Computed values

[RPBE ΔSCF on r2SCAN+rVV10 geometries] clean W(110) surface, surface W atom (bonded to 10 W, and to C and Al of the adsorbate; 0.1 Å above the adsorbate-free surface's top heavy atom) beside intact adsorbed AlMe2(OiPr), 0.88 nm⁻² coverage (remark: its lab check passed, but had no case like this; at best metastable, as a reacted form is lower): E_B(W 4f7/2) (E_F = 0, calibrated to one experimental line) = 31.31 eV, W 4f7/2 core-level shift with respect to the substrate line = -0.08 eV